{"formula": "ordered In0.25Al0.75P0.5As0.5", "sg": "#38", "case": "+1.2% uniaxial strain along [100]", "xc": "DFT (PBEsol)", "strain energy Es [meV per atom]": 1.030, "applied uniaxial stress (σ > 0 for tension) [GPa]": 1.214}
{"formula": "sodium zinc arsenide Na4ZnAs2", "sg": "#166", "case": "-0.8% biaxial strain in the (0001) plane", "xc": "r²SCAN0", "calculated Eg^dir [eV]": 2.261}
{"formula": "V3Mo2", "sg": "R-3m", "case": "at 6 GPa", "xc": "PET-OMat-S (machine-learned potential)", "remark": "without LO-TO splitting", "ω_max(Γ) [cm-1]": 276}
{"formula": "Lu4Te3SeS3", "sg": "#5", "xc": "DFT-LDA", "remark": "doubtful: it includes the strain energy of another functional's geometry", "ΔEf [eV/atom]": -1.62}